Calculated properties

## Pd3In intermetallic (Pm-3m)
AM05 results
volume per atom: 16 Å³ per atom

## Be2Cd2SeTe3 (Fmm2)
GGA-PBEsol results
E_f: -0.4 eV per atom

## Cs2BrClF2 (I4mm)
HSE06 results
volume per atom: 31 Å³ per atom

## Cu2PbTe3 (Imm2), on the lattice of Cu2SnTe3
LDA results
D(E) averaged from about 0.2 eV below to about 0.2 eV above E_F: 0.509 states/eV per atom